We ran revPBE on a two-dimensional structure of SnSe2 and found that its lowest optical phonon frequency at Γ (imaginary shown as negative) is 103.6 1/cm.